Relaxed structures from a DFT study of Ni(iPr-amd) adsorbed on Al-terminated Ni2Al3(10-11)

They can include metastable forms and reference structures, such as a clean host or a free molecule. Learned potentials proposed many of the starting structures, and made any amorphous part.

A slab (Al96C8H17N2Ni49), relaxed in rev-vdW-DF2 with the first 80 atoms held:
172
Lattice="14.4624 0 0 -5.5086 13.3723 0 0 0 27.5" pbc="T T F"
Al 3.022 0.398 6
Al 11.372 2.069 6
Al 5.26 3.741 6
Al -0.852 5.412 6
Al 7.498 7.084 6
Al 1.386 8.755 6
Al 9.737 10.427 6
Al 3.625 12.099 6
Al 5.679 1.039 6.108
Al 8.526 1.554 6.054
Al -0.432 2.711 6.108
Al 2.414 3.226 6.054
Al 7.918 4.382 6.108
Al 10.764 4.897 6.054
Al 1.806 6.054 6.108
Al 4.652 6.569 6.054
Al 10.156 7.725 6.108
Al -1.46 8.24 6.054
Al 4.044 9.397 6.108
Al 6.891 9.912 6.054
Al -2.068 11.068 6.108
Al 0.779 11.583 6.054
Al 6.283 12.74 6.108
Al -5.333 13.255 6.054
Ni 1.365 1.507 7.418
Ni 9.716 3.178 7.418
Ni 3.604 4.85 7.418
Ni -2.508 6.521 7.418
Ni 5.842 8.193 7.418
Ni -0.27 9.864 7.418
Ni 8.081 11.536 7.418
Ni 1.969 13.207 7.418
Ni 10.133 0.478 7.528
Ni 4.022 2.149 7.528
Ni 12.372 3.821 7.528
Ni 6.26 5.492 7.528
Ni 0.148 7.164 7.528
Ni 8.498 8.835 7.528
Ni 2.386 10.507 7.528
Ni -3.725 12.178 7.528
Al 5.819 0.945 8.839
Al -0.292 2.617 8.839
Al 8.058 4.288 8.839
Al 1.946 5.96 8.839
Al 10.296 7.631 8.839
Al 4.184 9.303 8.839
Al -1.928 10.974 8.839
Al 6.423 12.646 8.839
Al 2.973 0.43 8.892
Al 8.477 1.587 8.946
Al 11.324 2.102 8.892
Al 2.365 3.258 8.946
Al 5.212 3.773 8.892
Al 10.716 4.929 8.946
Al -0.9 5.445 8.892
Al 4.604 6.601 8.946
Al 7.45 7.116 8.892
Al -1.508 8.273 8.946
Al 1.338 8.788 8.892
Al 6.843 9.944 8.946
Al 9.689 10.459 8.892
Al 0.73 11.616 8.946
Al 3.577 12.131 8.892
Al -5.381 13.287 8.946
Ni 10.275 0.383 10.257
Ni 4.163 2.054 10.257
Ni 12.514 3.726 10.257
Ni 6.402 5.397 10.257
Ni 0.29 7.069 10.257
Ni 8.64 8.74 10.257
Ni 2.529 10.412 10.257
Ni -3.583 12.083 10.257
Ni 12.932 1.025 10.366
Ni 6.82 2.696 10.366
Ni 0.708 4.368 10.366
Ni 9.058 6.04 10.366
Ni 2.946 7.711 10.366
Ni -3.166 9.383 10.366
Ni 5.185 11.054 10.366
Ni -0.927 12.726 10.366
Al 8.594 1.494 11.633
Al 4.726 6.516 11.641
Al -1.387 8.189 11.637
Al -5.251 13.224 11.629
Al 11.265 2.119 11.748
Al 2.506 3.157 11.687
Al 8.036 4.297 11.705
Al 10.857 4.84 11.669
Al 1.936 5.96 11.687
Al 10.265 7.658 11.726
Al 4.144 9.331 11.736
Al 6.977 9.86 11.651
Al -1.946 10.978 11.707
Al 0.871 11.527 11.653
Al 6.415 12.666 11.712
Al 2.934 0.445 11.771
Al 5.759 0.992 11.774
Al -0.354 2.65 11.767
Al 5.176 3.813 11.776
Al -0.933 5.486 11.767
Al 7.408 7.141 11.771
Al 1.297 8.806 11.78
Al 9.656 10.492 11.783
Al 3.548 12.158 11.78
Ni -0.756 12.609 13.146
Ni 1.313 1.582 13.226
Ni 7.014 2.562 13.196
Ni 0.843 4.234 13.214
Ni 9.201 5.932 13.176
Ni 3.12 7.602 13.201
Ni -2.97 9.246 13.234
Ni 5.36 10.944 13.192
Ni 13.147 0.918 13.257
Ni 9.634 3.248 13.266
Ni 3.483 4.913 13.267
Ni -2.603 6.564 13.269
Ni 5.762 8.241 13.273
Ni -0.359 9.912 13.284
Ni 7.996 11.599 13.289
Ni 1.899 13.259 13.292
Al -4.947 13.044 14.347
Al 8.894 1.341 14.395
Al 11.498 2.218 14.409
Al 1.601 6.171 14.375
Al 4.942 6.333 14.395
Al -1.086 7.958 14.383
Al 7.133 9.75 14.441
Al -2.159 11.168 14.444
Al 6.144 12.854 14.429
Al 3.115 0.487 14.469
Al 5.193 3.613 14.463
Al 7.786 4.426 14.452
Al 10.878 4.811 14.521
Al -0.956 5.227 14.453
Al 7.517 7.084 14.488
Al 10.102 7.747 14.495
Al 1.455 8.829 14.493
Al 4.043 9.403 14.522
Al 9.744 10.385 14.495
Al 0.954 11.458 14.463
Al 3.605 12.02 14.494
Al 5.733 0.997 14.636
Al 2.481 3.214 14.627
Al -0.265 2.591 14.746
Ni 4.062 2.059 15.93
H 12.931 1.125 16.489
H 3.194 5.062 16.481
N 0.229 2.157 16.649
N 2.332 3.2 16.601
C 13.614 1.371 17.324
C 1.358 2.474 17.263
C 2.881 4.409 17.32
H -5.211 12.876 17.296
H 0.915 5.336 17.463
H 4.865 3.532 17.586
H 12.458 3.159 17.748
C 14.003 0.011 17.916
H 7.599 12.744 17.927
C 4.156 4.179 18.139
C 1.805 5.174 18.092
C 12.789 2.249 18.269
H 4.662 5.144 18.302
H 2.195 6.162 18.381
H 2.017 0.955 18.602
H 11.894 1.695 18.592
C 1.669 1.999 18.66
H 14.38 0.066 18.946
H 1.495 4.656 19.012
H 2.482 2.581 19.095
H 3.976 3.729 19.126
H 13.344 2.55 19.17
H 0.806 2.034 19.332

A slab (Al96C8H17N2Ni49), relaxed in rev-vdW-DF2 with the first 80 atoms held:
172
Lattice="14.4624 0 0 -5.5086 13.3723 0 0 0 27.5" pbc="T T F"
Al 3.022 0.398 6
Al 11.372 2.069 6
Al 5.26 3.741 6
Al -0.852 5.412 6
Al 7.498 7.084 6
Al 1.386 8.755 6
Al 9.737 10.427 6
Al 3.625 12.099 6
Al 5.679 1.039 6.108
Al 8.526 1.554 6.054
Al -0.432 2.711 6.108
Al 2.414 3.226 6.054
Al 7.918 4.382 6.108
Al 10.764 4.897 6.054
Al 1.806 6.054 6.108
Al 4.652 6.569 6.054
Al 10.156 7.725 6.108
Al -1.46 8.24 6.054
Al 4.044 9.397 6.108
Al 6.891 9.912 6.054
Al -2.068 11.068 6.108
Al 0.779 11.583 6.054
Al 6.283 12.74 6.108
Al -5.333 13.255 6.054
Ni 1.365 1.507 7.418
Ni 9.716 3.178 7.418
Ni 3.604 4.85 7.418
Ni -2.508 6.521 7.418
Ni 5.842 8.193 7.418
Ni -0.27 9.864 7.418
Ni 8.081 11.536 7.418
Ni 1.969 13.207 7.418
Ni 10.133 0.478 7.528
Ni 4.022 2.149 7.528
Ni 12.372 3.821 7.528
Ni 6.26 5.492 7.528
Ni 0.148 7.164 7.528
Ni 8.498 8.835 7.528
Ni 2.386 10.507 7.528
Ni -3.725 12.178 7.528
Al 5.819 0.945 8.839
Al -0.292 2.617 8.839
Al 8.058 4.288 8.839
Al 1.946 5.96 8.839
Al 10.296 7.631 8.839
Al 4.184 9.303 8.839
Al -1.928 10.974 8.839
Al 6.423 12.646 8.839
Al 2.973 0.43 8.892
Al 8.477 1.587 8.946
Al 11.324 2.102 8.892
Al 2.365 3.258 8.946
Al 5.212 3.773 8.892
Al 10.716 4.929 8.946
Al -0.9 5.445 8.892
Al 4.604 6.601 8.946
Al 7.45 7.116 8.892
Al -1.508 8.273 8.946
Al 1.338 8.788 8.892
Al 6.843 9.944 8.946
Al 9.689 10.459 8.892
Al 0.73 11.616 8.946
Al 3.577 12.131 8.892
Al -5.381 13.287 8.946
Ni 10.275 0.383 10.257
Ni 4.163 2.054 10.257
Ni 12.514 3.726 10.257
Ni 6.402 5.397 10.257
Ni 0.29 7.069 10.257
Ni 8.64 8.74 10.257
Ni 2.529 10.412 10.257
Ni -3.583 12.083 10.257
Ni 12.932 1.025 10.366
Ni 6.82 2.696 10.366
Ni 0.708 4.368 10.366
Ni 9.058 6.04 10.366
Ni 2.946 7.711 10.366
Ni -3.166 9.383 10.366
Ni 5.185 11.054 10.366
Ni -0.927 12.726 10.366
Al 8.599 1.502 11.641
Al 2.487 3.174 11.637
Al -1.378 8.21 11.628
Al 6.959 9.851 11.633
Al 5.81 0.944 11.686
Al -0.324 2.643 11.726
Al 8.017 4.316 11.736
Al 10.851 4.846 11.651
Al 1.927 5.963 11.707
Al 4.745 6.512 11.653
Al 10.289 7.651 11.712
Al 9.631 10.477 11.749
Al 0.871 11.515 11.687
Al 6.401 12.654 11.705
Al -5.241 13.198 11.67
Al 2.94 0.471 11.768
Al 11.282 2.126 11.771
Al 5.17 3.791 11.78
Al -0.932 5.478 11.782
Al 7.422 7.144 11.78
Al 1.299 8.803 11.771
Al 4.124 9.35 11.774
Al -1.99 11.008 11.768
Al 3.541 12.171 11.775
Ni 3.118 7.595 13.146
Ni 13.075 0.917 13.175
Ni 6.993 2.587 13.201
Ni 0.904 4.231 13.234
Ni 9.233 5.929 13.192
Ni -0.321 9.939 13.226
Ni 5.379 10.919 13.197
Ni -0.792 12.591 13.215
Ni 1.271 1.549 13.268
Ni 9.636 3.226 13.272
Ni 3.514 4.897 13.285
Ni -2.593 6.584 13.289
Ni 5.772 8.244 13.291
Ni -2.949 9.275 13.256
Ni 8 11.605 13.267
Ni 1.848 13.271 13.267
Al -1.07 8.026 14.343
Al 5.472 1.158 14.373
Al 8.816 1.319 14.395
Al 2.79 2.942 14.383
Al 11.005 4.736 14.442
Al 1.713 6.154 14.443
Al 10.016 7.841 14.428
Al 7.261 9.697 14.395
Al 9.865 10.577 14.411
Al 2.916 0.209 14.453
Al 11.391 2.07 14.488
Al -0.485 2.731 14.496
Al 5.329 3.816 14.493
Al 7.917 4.387 14.523
Al -0.846 5.368 14.495
Al 4.826 6.445 14.464
Al 7.477 7.004 14.493
Al 1.482 8.847 14.47
Al 3.559 11.971 14.462
Al 6.151 12.784 14.452
Al -5.221 13.17 14.522
Al 4.098 9.355 14.636
Al 0.847 11.573 14.627
Al -1.898 10.945 14.748
Ni 2.43 10.419 15.93
H 7.073 0.052 16.473
H -3.129 9.431 16.474
N -1.397 10.507 16.649
N 0.697 11.566 16.602
H -1.262 7.859 17.295
C -2.46 9.694 17.315
C -0.275 10.839 17.266
C 1.25 12.776 17.316
H 4.796 0.34 17.454
H 3.233 11.899 17.578
H -3.666 11.45 17.732
H -2.916 7.679 17.91
C -2.039 8.344 17.909
C 5.686 0.178 18.084
C 2.525 12.545 18.133
H 8.54 0.137 18.297
C -3.316 10.547 18.254
H 6.08 1.166 18.366
H 0.409 9.347 18.623
H 10.264 9.969 18.567
C 0.031 10.381 18.669
H -1.673 8.407 18.942
H -0.136 13.041 19.007
H 0.821 10.988 19.112
H 2.347 12.092 19.119
H -2.777 10.861 19.16
H -0.842 10.396 19.329

A slab (Al96C8H17N2Ni49), relaxed in rev-vdW-DF2 with the first 80 atoms held:
172
Lattice="14.4624 0 0 -5.5086 13.3723 0 0 0 27.5" pbc="T T F"
Al 3.022 0.398 6
Al 11.372 2.069 6
Al 5.26 3.741 6
Al -0.852 5.412 6
Al 7.498 7.084 6
Al 1.386 8.755 6
Al 9.737 10.427 6
Al 3.625 12.099 6
Al 5.679 1.039 6.108
Al 8.526 1.554 6.054
Al -0.432 2.711 6.108
Al 2.414 3.226 6.054
Al 7.918 4.382 6.108
Al 10.764 4.897 6.054
Al 1.806 6.054 6.108
Al 4.652 6.569 6.054
Al 10.156 7.725 6.108
Al -1.46 8.24 6.054
Al 4.044 9.397 6.108
Al 6.891 9.912 6.054
Al -2.068 11.068 6.108
Al 0.779 11.583 6.054
Al 6.283 12.74 6.108
Al -5.333 13.255 6.054
Ni 1.365 1.507 7.418
Ni 9.716 3.178 7.418
Ni 3.604 4.85 7.418
Ni -2.508 6.521 7.418
Ni 5.842 8.193 7.418
Ni -0.27 9.864 7.418
Ni 8.081 11.536 7.418
Ni 1.969 13.207 7.418
Ni 10.133 0.478 7.528
Ni 4.022 2.149 7.528
Ni 12.372 3.821 7.528
Ni 6.26 5.492 7.528
Ni 0.148 7.164 7.528
Ni 8.498 8.835 7.528
Ni 2.386 10.507 7.528
Ni -3.725 12.178 7.528
Al 5.819 0.945 8.839
Al -0.292 2.617 8.839
Al 8.058 4.288 8.839
Al 1.946 5.96 8.839
Al 10.296 7.631 8.839
Al 4.184 9.303 8.839
Al -1.928 10.974 8.839
Al 6.423 12.646 8.839
Al 2.973 0.43 8.892
Al 8.477 1.587 8.946
Al 11.324 2.102 8.892
Al 2.365 3.258 8.946
Al 5.212 3.773 8.892
Al 10.716 4.929 8.946
Al -0.9 5.445 8.892
Al 4.604 6.601 8.946
Al 7.45 7.116 8.892
Al -1.508 8.273 8.946
Al 1.338 8.788 8.892
Al 6.843 9.944 8.946
Al 9.689 10.459 8.892
Al 0.73 11.616 8.946
Al 3.577 12.131 8.892
Al -5.381 13.287 8.946
Ni 10.275 0.383 10.257
Ni 4.163 2.054 10.257
Ni 12.514 3.726 10.257
Ni 6.402 5.397 10.257
Ni 0.29 7.069 10.257
Ni 8.64 8.74 10.257
Ni 2.529 10.412 10.257
Ni -3.583 12.083 10.257
Ni 12.932 1.025 10.366
Ni 6.82 2.696 10.366
Ni 0.708 4.368 10.366
Ni 9.058 6.04 10.366
Ni 2.946 7.711 10.366
Ni -3.166 9.383 10.366
Ni 5.185 11.054 10.366
Ni -0.927 12.726 10.366
Al 8.604 1.495 11.65
Al 2.493 3.177 11.642
Al 10.848 4.842 11.646
Al 4.741 6.504 11.645
Al 6.979 9.854 11.633
Al 2.931 0.466 11.748
Al 5.834 0.928 11.671
Al -0.323 2.639 11.719
Al 8.026 4.312 11.73
Al 1.922 5.968 11.708
Al 10.271 7.647 11.717
Al -1.381 8.195 11.651
Al 4.141 9.335 11.735
Al -1.956 10.997 11.734
Al 0.883 11.51 11.731
Al 6.407 12.662 11.698
Al -5.25 13.2 11.655
Al 11.287 2.125 11.782
Al 5.174 3.787 11.785
Al -0.932 5.471 11.787
Al 7.421 7.136 11.769
Al 1.284 8.81 11.762
Al 9.652 10.487 11.777
Al 3.543 12.165 11.808
Ni 5.374 10.935 13.144
Ni 13.08 0.911 13.196
Ni 7.003 2.593 13.19
Ni 0.898 4.246 13.226
Ni 9.246 5.916 13.202
Ni 3.12 7.599 13.158
Ni -3.006 9.262 13.193
Ni -0.771 12.608 13.216
Ni 1.26 1.569 13.266
Ni 9.63 3.21 13.286
Ni 3.519 4.91 13.273
Ni -2.583 6.589 13.291
Ni 5.786 8.233 13.256
Ni -0.333 9.975 13.325
Ni 7.99 11.601 13.269
Ni 1.819 13.228 13.338
Al 5.494 1.186 14.325
Al 2.949 0.316 14.42
Al 8.794 1.296 14.411
Al 2.758 2.995 14.403
Al 11.047 4.706 14.421
Al 1.729 6.157 14.448
Al -1.15 8.091 14.417
Al 1.478 8.894 14.433
Al 7.161 9.736 14.417
Al 6.12 12.773 14.441
Al 11.373 2.041 14.504
Al -0.521 2.766 14.475
Al 5.322 3.817 14.501
Al 7.902 4.401 14.511
Al -0.817 5.425 14.505
Al 4.858 6.439 14.451
Al 7.506 7.04 14.48
Al 10.074 7.781 14.475
Al 4.127 9.372 14.53
Al 9.756 10.45 14.486
Al -2.126 11.066 14.514
Al 3.51 11.913 14.515
Al -5.155 13.118 14.461
Al 0.762 11.608 14.935
Ni 2.538 10.268 15.986
H 5.38 0.495 16.301
N 0.272 11.928 16.832
H 0.774 7.453 17.268
H 3.26 8.005 17.333
C -0.086 13.297 17.262
H -2.234 12.906 17.386
H 7.506 0.484 17.515
N 1.482 10.103 17.575
H 3.755 1.216 17.707
C 0.532 11 17.795
C 4.036 0.163 17.872
C 6.551 0.591 18.052
H 6.341 1.664 18.181
C 0.674 7.862 18.286
C 3.123 8.438 18.337
H -0.358 8.228 18.398
C 1.702 8.975 18.504
H 3.869 9.236 18.473
H -1.357 11.042 18.813
H 0.83 7.042 19.003
H -1.504 13.353 18.954
H 6.673 0.147 19.052
H 3.317 7.648 19.078
C -0.289 11.001 19.065
H 1.622 9.347 19.541
H -0.119 10.111 19.675
H -0.063 11.877 19.688

A slab (Al96C8H17N2Ni49), relaxed in rev-vdW-DF2 with the first 80 atoms held:
172
Lattice="14.4624 0 0 -5.5086 13.3723 0 0 0 27.5" pbc="T T F"
Al 3.022 0.398 6
Al 11.372 2.069 6
Al 5.26 3.741 6
Al -0.852 5.412 6
Al 7.498 7.084 6
Al 1.386 8.755 6
Al 9.737 10.427 6
Al 3.625 12.099 6
Al 5.679 1.039 6.108
Al 8.526 1.554 6.054
Al -0.432 2.711 6.108
Al 2.414 3.226 6.054
Al 7.918 4.382 6.108
Al 10.764 4.897 6.054
Al 1.806 6.054 6.108
Al 4.652 6.569 6.054
Al 10.156 7.725 6.108
Al -1.46 8.24 6.054
Al 4.044 9.397 6.108
Al 6.891 9.912 6.054
Al -2.068 11.068 6.108
Al 0.779 11.583 6.054
Al 6.283 12.74 6.108
Al -5.333 13.255 6.054
Ni 1.365 1.507 7.418
Ni 9.716 3.178 7.418
Ni 3.604 4.85 7.418
Ni -2.508 6.521 7.418
Ni 5.842 8.193 7.418
Ni -0.27 9.864 7.418
Ni 8.081 11.536 7.418
Ni 1.969 13.207 7.418
Ni 10.133 0.478 7.528
Ni 4.022 2.149 7.528
Ni 12.372 3.821 7.528
Ni 6.26 5.492 7.528
Ni 0.148 7.164 7.528
Ni 8.498 8.835 7.528
Ni 2.386 10.507 7.528
Ni -3.725 12.178 7.528
Al 5.819 0.945 8.839
Al -0.292 2.617 8.839
Al 8.058 4.288 8.839
Al 1.946 5.96 8.839
Al 10.296 7.631 8.839
Al 4.184 9.303 8.839
Al -1.928 10.974 8.839
Al 6.423 12.646 8.839
Al 2.973 0.43 8.892
Al 8.477 1.587 8.946
Al 11.324 2.102 8.892
Al 2.365 3.258 8.946
Al 5.212 3.773 8.892
Al 10.716 4.929 8.946
Al -0.9 5.445 8.892
Al 4.604 6.601 8.946
Al 7.45 7.116 8.892
Al -1.508 8.273 8.946
Al 1.338 8.788 8.892
Al 6.843 9.944 8.946
Al 9.689 10.459 8.892
Al 0.73 11.616 8.946
Al 3.577 12.131 8.892
Al -5.381 13.287 8.946
Ni 10.275 0.383 10.257
Ni 4.163 2.054 10.257
Ni 12.514 3.726 10.257
Ni 6.402 5.397 10.257
Ni 0.29 7.069 10.257
Ni 8.64 8.74 10.257
Ni 2.529 10.412 10.257
Ni -3.583 12.083 10.257
Ni 12.932 1.025 10.366
Ni 6.82 2.696 10.366
Ni 0.708 4.368 10.366
Ni 9.058 6.04 10.366
Ni 2.946 7.711 10.366
Ni -3.166 9.383 10.366
Ni 5.185 11.054 10.366
Ni -0.927 12.726 10.366
Al 8.605 1.506 11.64
Al 10.83 4.83 11.639
Al -1.384 8.195 11.644
Al 6.964 9.855 11.625
Al 5.802 0.953 11.693
Al -0.315 2.646 11.733
Al 2.491 3.186 11.653
Al 8.003 4.321 11.748
Al 1.906 5.979 11.734
Al 4.762 6.493 11.694
Al 10.276 7.64 11.692
Al 4.151 9.347 11.735
Al -1.963 10.999 11.74
Al 0.869 11.513 11.703
Al 6.4 12.661 11.72
Al -5.244 13.198 11.657
Al 2.941 0.462 11.781
Al 11.294 2.118 11.779
Al 5.158 3.786 11.763
Al -0.963 5.468 11.756
Al 7.424 7.151 11.752
Al 1.294 8.806 11.795
Al 9.65 10.478 11.781
Al 3.54 12.173 11.782
Ni 3.105 7.634 13.044
Ni 13.103 0.91 13.194
Ni 6.995 2.596 13.189
Ni 9.218 5.9 13.196
Ni 5.765 8.203 13.23
Ni -3.006 9.255 13.21
Ni 5.383 10.925 13.21
Ni -0.752 12.614 13.236
Ni 1.846 13.276 13.245
Ni 1.292 1.572 13.292
Ni 9.654 3.199 13.269
Ni 0.902 4.253 13.264
Ni 3.533 4.938 13.284
Ni -2.641 6.588 13.251
Ni -0.345 9.915 13.272
Ni 8.002 11.589 13.28
Al 7.266 9.608 14.33
Al 5.546 1.184 14.427
Al 8.778 1.326 14.418
Al 2.802 3.023 14.401
Al 5.383 3.956 14.44
Al 11.047 4.71 14.413
Al -0.835 5.447 14.435
Al 7.331 6.86 14.426
Al 9.939 7.807 14.413
Al -1.176 8.054 14.394
Al 3.004 0.339 14.495
Al 11.388 2.032 14.498
Al -0.512 2.768 14.491
Al 1.507 8.721 14.548
Al 9.793 10.474 14.495
Al -2.076 11.058 14.522
Al 3.549 12 14.479
Al 6.184 12.765 14.475
Al -5.119 13.114 14.456
Al 7.994 4.317 14.569
Al 1.821 6.094 14.551
Al 4.223 9.345 14.609
Al 0.938 11.46 14.605
Al 4.573 6.619 14.702
Ni 2.544 10.332 15.908
N 2.037 7.276 16.094
C 3.517 7.422 16.391
N 3.881 8.901 16.489
H 0.079 7.411 16.696
H 6.557 9.91 16.843
C 1.049 7.28 17.222
H 4.698 11.505 17.25
H 0.884 5.104 17.267
H 6.444 8.183 17.276
H 3.683 5.528 17.399
C 3.956 6.578 17.588
C 6.149 9.196 17.585
H 1.149 9.425 17.604
H 5.048 6.604 17.71
C 4.629 9.36 17.689
C 0.905 5.95 17.974
C 4.299 10.819 18.014
H 3.207 10.984 18.096
C 1.175 8.471 18.17
H -0.051 5.946 18.521
H 4.286 8.758 18.546
H 6.636 9.421 18.547
H 3.507 6.865 18.555
H 1.706 5.769 18.702
H 2.097 8.454 18.765
H 0.322 8.478 18.867
H 4.745 11.107 18.981
